Y<sub>2</sub>TeSeF<sub>2</sub> (C2/m), biaxially strained by +0.5% in the (010) plane | r2SCAN | lowest zone-center optical phonon frequency (negative if imaginary) 35.49 1/cm
Zn<sub>2</sub>CdMg<sub>2</sub>S<sub>5</sub> (I-4m2) | PET-OMAD-S (machine-learned potential) | lowest zone-center optical phonon frequency (negative if imaginary) 52.27 1/cm | average lattice thermal conductivity at room temperature 9.951 W m⁻¹ K⁻¹ | lattice thermal conductivity perpendicular to the c axis at room temperature 11.99 W m⁻¹ K⁻¹ | mean phonon thermal conductivity κ<sub>ph</sub> at room temperature, excluding phonon-isotope scattering 10.36 W m⁻¹ K⁻¹
AlCdPSe (R3m) | GAM | lowest zone-center optical phonon frequency (negative if imaginary) 68.21 1/cm
Cd<sub>2</sub>Cs<sub>2</sub>SSe<sub>2</sub> (C2/m), biaxially strained by +2% in the (100) plane | HSE06 | lowest zone-center optical phonon frequency (negative if imaginary) 28.32 1/cm